DFT results

monoclinic gallium oxide, S–C defect pair (S_{O}–C_{O}), charge +1, spin 1/2, on the O site with 3 Ga at a mean 1.91 Å and the O site with 3 Ga at a mean 1.91 Å, about C1 symmetry, nucleus: Ga with 5 O at 1.92 to 2.09 Å and 1 S at 2.35 Å, 3.32 Å from the atom with the most spin
functional: HSE
remark: this charge is never the stable one; the isotropic part lacks core polarization
smallest-magnitude principal value of the ⁶⁹Ga hyperfine tensor: 45.3 MHz
gallium-69 hyperfine parameter along the principal axis of second-strongest coupling: 45.4 MHz
principal value of A(⁶⁹Ga) with the greatest magnitude: 55.3 MHz

wurtzite gallium nitride, H–Li defect pair (H_{i}–Li_{Ga}), charge 0, spin 1/2, about Cs symmetry, nucleus: Ga with 4 N at 1.93 to 1.98 Å and 1 Li at 2.69 Å, 1.98 Å from the atom with the most spin
functional: HSE
remark: the isotropic part lacks core polarization
smallest-magnitude principal value of the ⁶⁹Ga hyperfine tensor: -89.0 MHz
gallium-69 hyperfine parameter along the principal axis of second-strongest coupling: -96.2 MHz
principal value of A(⁶⁹Ga) with the greatest magnitude: -97.6 MHz

zinc-blende GaP (F-43m), Tc on Ga's site, charge -1, spin 1/2, about C3v symmetry, nucleus: Ga with 4 P at 2.34 to 2.37 Å, 3.93 Å from the atom with the most spin, mean of 3 alike
functional: HSE
remark: the isotropic part lacks core polarization
smallest-magnitude principal value of the ⁶⁹Ga hyperfine tensor: 234 MHz
gallium-69 hyperfine parameter along the principal axis of second-strongest coupling: 237 MHz
principal value of A(⁶⁹Ga) with the greatest magnitude: 257 MHz

zinc-blende GaAs (F-43m), interstitial Ti, charge +2, spin 1, about C3v symmetry, nucleus: Ga with 4 As at 2.44 to 2.49 Å, 4.7 Å from the atom with the most spin, mean of 6 alike
functional: HSE
remark: the isotropic part lacks core polarization
smallest-magnitude principal value of the ⁶⁹Ga hyperfine tensor: 7.80 MHz
gallium-69 hyperfine parameter along the principal axis of second-strongest coupling: 7.84 MHz
principal value of A(⁶⁹Ga) with the greatest magnitude: 9.61 MHz

rutile SnO2 (P42/mnm), Ga on Sn's site next to Ta on Sn's site, charge +1, spin 1/2, about Cs symmetry, nucleus: Ga with 5 O at 1.94 to 2.16 Å, part of the defect, 2.16 Å from the atom with the most spin
functional: HSE
remark: the isotropic part lacks core polarization
smallest-magnitude principal value of the ⁶⁹Ga hyperfine tensor: -33.3 MHz
gallium-69 hyperfine parameter along the principal axis of second-strongest coupling: -34.9 MHz
principal value of A(⁶⁹Ga) with the greatest magnitude: -36.4 MHz